rev-vdW-DF2 run on cyclo[C(CH2CH3)CH2CH2CH2CH] adsorbed on Ni/Si-terminated NiSi(010) (axes b < a < c) finished: zero-point energy change on adsorption = 0 eV, net Bader charge on the adsorbate = -1.18 e, work function change on adsorption (one adsorbate per 1.16 nm²) = -0.62 eV, highest harmonic wavenumber of the adsorbate = 3011 cm-1
r2SCAN+rVV10 run on a rearranged form of bare β-Ga2O3(010), after replacing 0.7 O per nm² by 2 Br each, 1.37 nm² cell (remark: a rebuilt layer, which a real surface needn't reach) finished: number of broken back bonds in the cell = 5
RPBE//rev-vdW-DF2 run on adsorbed Al(N(CH3)2)I on Al3Sc(111) with mixed Al/Sc termination (remark: the same calculation in rev-vdW-DF2 missed its lab check) finished: formation energy (against Al(s), CH4(g), NH3(g), HI(g) and H2(g)) = 0.47 eV
ωB97M-V//ωB97X-D3(BJ) run on gas-phase dissociative ionization e⁻ + HfCl3(OiPr) → HfCl3⁺ + OiPr + 2 e⁻ (remark: not checked against measurements) finished: thermochemical threshold energy at 0 K = 13.24 eV
DFT (PBEsol) run on otherwise clean Si(001)-(2×1) surface, band of the scissor of SiH2 bonded to two Si (one mode per cell) at the reacting site before the step SiH2* → Si* + H2(g) (bridging the two atoms of one dimer (Si and Si)), 2.4 nm² cell (remark: not checked against measurements) finished: infrared intensity (per cell, field normal to the surface) = 51 km/mol
LAK ΔSCF on r2SCAN geometries run on metal-insulator-metal stack of monoclinic (010) HfO2 with (001) TiN electrodes and an additional oxygen dose of 3.7 × 10¹⁴ atoms/cm², added C atom (bonded to 5 Ti at 2.08 to 2.13 Å; in the electrode's outer plane) at C on N's site (in the electrode's outer plane) in a stack (remark: atoms' shifts narrowly missed their lab check; one small model of the interface; the oxide's binding energies are probably too high) finished: core-level C 1s binding energy (from the Fermi level, calibrated to one measured line) = 281.82 eV
scalar-relativistic PBE0 run on an isolated pair of neutral Al and Cs atoms, lowest electronic state found, head-on collision, by centre-of-mass energy (remark: not checked against measurements) finished: distance of closest approach (at 1000 eV) = 0.554 Å, distance of closest approach (at 3000 eV) = 0.3706 Å
ωB97X-D3(BJ) run on gaseous Pd(acac)2⁺, doublet, cation of: bis(acetylacetonato)palladium finished: zero-point energy = 6.172 eV